DFT results

* CoNiPt$_{2}$ in #123: r2SCAN meta-GGA heat of formation -0.13 eV/atom
* Ti2Pd10AgAu5In2 in C2/m: r2SCAN meta-GGA net magnetization 0.00 Bohr magnetons per atom
* BaSr$_{2}$Ca$_{2}$Si$_{2}$N$_{6}$ in #15: r2SCAN meta-GGA clamped-ion permittivity ε$_{∞}$ computed with the r2SCAN functional 5.03
* NaBa$_{7}$MnMo$_{7}$O$_{32}$ in #81: r²SCAN+rVV10 heat of formation -2.62 eV/atom
* LiCuO2 in Pnnm: r2SCAN meta-GGA V/N 9.0 Å³/atom
* YMn2B2C in No. 139, (103) face: r2SCAN meta-GGA surface formation energy 1.90 J m-2
* chalcopyrite ZnSnAs2 in I-42d: r²SCAN+rVV10 rigidity modulus 36 GPa, E 90 GPa [lab value: Young's modulus = 97.7 GPa]
* TlAlTeO$_{6}$ in #150: r2SCAN meta-GGA heat of formation -1.63 eV/atom